First-principles data

Boltzmann equation in r2SCAN predicts that Cu2MgGeSe4 in I-42m has an off-diagonal fraction κOD/κL at 300 K (BTE, r2SCAN) of 2.40 %, a max/min LTC anisotropy at 300 K (DFT-r2SCAN + BTE) of 1.16, a smallest principal value of the lattice thermal conductivity tensor at 300 K from the Boltzmann transport equation with r²SCAN of 4.36 W/(m·K), a mean phonon Γ/ω at 300 K (r2SCAN BTE) of 2.27 % and an average κL at 300 K (BTE, r2SCAN) of 4.84 W/(m·K). Boltzmann equation in r2SCAN gives K2PdP2 in Cmcm an off-diagonal fraction κOD/κL at 300 K (BTE, r2SCAN) of 11.75 %, a lattice thermal conductivity anisotropy κ_max/κ_min at 300 K (r2SCAN) of 1.83, a r2SCAN phonon thermal conductivity κph in the direction of poorest heat conduction at 300 K of 0.80 W/(m·K), a mean phonon Γ/ω (r2SCAN, 300 K) of 3.5 % and an average κL at 300 K (BTE, r2SCAN) of 1.07 W/(m·K). Boltzmann equation in r2SCAN+rVV10 predicts that ordered ZnSn0.5Ge0.5P2 in I-4 has an off-diagonal fraction κOD/κL at 300 K (BTE, r2SCAN) of 0.00 %, a max/min LTC anisotropy at 300 K (DFT-r2SCAN + BTE) of 1.03, a smallest principal value of the lattice thermal conductivity tensor at 300 K from the Boltzmann transport equation with r²SCAN of 33.72 W/(m·K), a mean phonon Γ/ω at 300 K (r2SCAN BTE) of 0.60 % and an average κL at 300 K (BTE, r2SCAN) of 34.36 W/(m·K). Boltzmann equation in r2SCAN predicts that ZnBeTe2 in P-4m2 has an off-diagonal fraction κOD/κL at 300 K (BTE, r2SCAN) of 0.20 %, a lattice thermal conductivity anisotropy κ_max/κ_min at 300 K (r2SCAN) of 1.2, a r2SCAN phonon thermal conductivity κph in the direction of poorest heat conduction at 300 K of 17.65 W/(m·K), a mean phonon Γ/ω (r2SCAN, 300 K) of 0.5 % and an average κL at 300 K (BTE, r2SCAN) of 20.05 W/(m·K). Boltzmann equation in r2SCAN+rVV10 gives Ga2SnTe in I-42d an off-diagonal fraction κOD/κL at 300 K (BTE, r2SCAN) of 1.59 %, a max/min LTC anisotropy at 300 K (DFT-r2SCAN + BTE) of 1.15, a smallest principal value of the lattice thermal conductivity tensor at 300 K from the Boltzmann transport equation with r²SCAN of 8.45 W/(m·K), a mean phonon Γ/ω at 300 K (r2SCAN BTE) of 1.20 % and an isotropically averaged lattice contribution to the thermal conductivity at 300 K (vdW-corrected r2SCAN) of 9.29 W/(m·K). Boltzmann equation in r2SCAN gives GdBiO3 in R-3 an off-diagonal fraction κOD/κL at 300 K (BTE, r2SCAN) of 14.71 % and a mean phonon Γ/ω at 300 K (r2SCAN BTE) of 4.49 %. Boltzmann equation in r2SCAN predicts that HgPt2S3 in P-3m1 has an off-diagonal fraction κOD/κL at 300 K (BTE, r2SCAN) of 4.12 % and a mean phonon Γ/ω at 300 K (r2SCAN BTE) of 1.27 %. Boltzmann equation in r2SCAN predicts that Sc3InS6 in R3 has an off-diagonal fraction κOD/κL at 300 K (BTE, r2SCAN) of 10.09 %, a max/min LTC anisotropy at 300 K (DFT-r2SCAN + BTE) of 1.14, a smallest principal value of the lattice thermal conductivity tensor at 300 K from the Boltzmann transport equation with r²SCAN of 2.73 W/(m·K), a mean phonon Γ/ω at 300 K (r2SCAN BTE) of 2.32 %, an average κL at 300 K (BTE, r2SCAN) of 2.86 W/(m·K) and a direction-averaged κL (r2SCAN, 300 K, 50 nm grains) of 1.6 W/(m·K). Boltzmann equation in r2SCAN predicts that Ag2BeGeSe4 in I-4 has an off-diagonal fraction κOD/κL at 300 K (BTE, r2SCAN) of 15.97 %, a max/min LTC anisotropy at 300 K (DFT-r2SCAN + BTE) of 1.35, a smallest principal value of the lattice thermal conductivity tensor at 300 K from the Boltzmann transport equation with r²SCAN of 0.65 W/(m·K), a mean phonon Γ/ω at 300 K (r2SCAN BTE) of 4.71 % and an average κL at 300 K (BTE, r2SCAN) of 0.80 W/(m·K). Boltzmann equation in r2SCAN+rVV10 gives olivine-type magnesium thioaluminate an off-diagonal fraction κOD/κL at 300 K (BTE, r2SCAN) of 6.83 %, a max/min LTC anisotropy at 300 K (DFT-r2SCAN + BTE) of 2.00, a smallest principal value of the lattice thermal conductivity tensor at 300 K from the Boltzmann transport equation with r²SCAN of 3.97 W/(m·K), a mean phonon Γ/ω at 300 K (r2SCAN BTE) of 1.29 % and an isotropically averaged lattice contribution to the thermal conductivity at 300 K (vdW-corrected r2SCAN) of 5.95 W/(m·K). Boltzmann equation in r2SCAN+rVV10 gives Ag2CdGeTe4 in I-4 an off-diagonal fraction κOD/κL at 300 K (BTE, r2SCAN) of 11.91 %, a max/min LTC anisotropy at 300 K (DFT-r2SCAN + BTE) of 1.08, a smallest principal value of the lattice thermal conductivity tensor at 300 K from the Boltzmann transport equation with r²SCAN of 0.78 W/(m·K), a mean phonon Γ/ω at 300 K (r2SCAN BTE) of 5.36 %, an average κL at 300 K (BTE, r2SCAN) of 0.82 W/(m·K) and an orientationally averaged lattice contribution to the thermal conductivity for a crystallite size of 20 nm at 300 K (vdW-corrected r2SCAN) of 0.435 W/(m·K). Boltzmann equation in r2SCAN predicts that Ga2CS in I-42d has an off-diagonal fraction κOD/κL at 300 K (BTE, r2SCAN) of 0.68 %, a max/min LTC anisotropy at 300 K (DFT-r2SCAN + BTE) of 1.38, a smallest principal value of the lattice thermal conductivity tensor at 300 K from the Boltzmann transport equation with r²SCAN of 21.09 W/(m·K), a mean phonon Γ/ω at 300 K (r2SCAN BTE) of 0.56 %, an average κL at 300 K (BTE, r2SCAN) of 23.79 W/(m·K) and a direction-averaged κL (r2SCAN, 300 K, 20 nm grains) of 4.8 W/(m·K). Boltzmann equation in r2SCAN+rVV10 predicts that hafnium triselenide (HfSe3) in P2_1/m has an off-diagonal fraction κOD/κL at 300 K (BTE, r2SCAN) of 2.26 %, a maximum-to-minimum directional phonon thermal conductivity ratio at 300 K from vdW-corrected r²SCAN of 9.4, a smallest principal value of the lattice thermal conductivity tensor at 300 K from the Boltzmann transport equation with r²SCAN of 0.86 W/(m·K), a r2SCAN+vdW average phonon linewidth-to-frequency ratio at 300 K of 2.2 % and an average κL at 300 K (BTE, r2SCAN) of 4.43 W/(m·K). Boltzmann equation in r2SCAN gives NaSmSe2 in R-3m an off-diagonal fraction κOD/κL at 300 K (BTE, r2SCAN) of 3.00 %, a max/min LTC anisotropy at 300 K (DFT-r2SCAN + BTE) of 3.13, a smallest principal value of the lattice thermal conductivity tensor at 300 K from the Boltzmann transport equation with r²SCAN of 1.31 W/(m·K), a mean phonon Γ/ω at 300 K (r2SCAN BTE) of 2.00 % and a Tr(κL)/3 (r2SCAN, T = 300 K) of 3.17 W/(m·K). Boltzmann equation in r2SCAN+rVV10 predicts that CaZnSe2 in Pmn2_1 has an off-diagonal fraction κOD/κL at 300 K (BTE, r2SCAN) of 6.00 %, a max/min LTC anisotropy at 300 K (DFT-r2SCAN + BTE) of 1.57, a smallest principal value of the lattice thermal conductivity tensor at 300 K from the Boltzmann transport equation with r²SCAN of 2.45 W/(m·K), a mean phonon Γ/ω at 300 K (r2SCAN BTE) of 2.30 % and an isotropically averaged lattice contribution to the thermal conductivity at 300 K (vdW-corrected r2SCAN) of 2.9 W/(m·K). Boltzmann equation in r2SCAN+rVV10 predicts that melilite-type strontium magnesium disilicate has an off-diagonal fraction κOD/κL at 300 K (BTE, r2SCAN) of 15.00 %, a max/min LTC anisotropy at 300 K (DFT-r2SCAN + BTE) of 1.37, a smallest principal value of the lattice thermal conductivity tensor at 300 K from the Boltzmann transport equation with r²SCAN of 2.55 W/(m·K), a mean phonon Γ/ω at 300 K (r2SCAN BTE) of 2.70 % and an average κL at 300 K (BTE, r2SCAN) of 3.18 W/(m·K).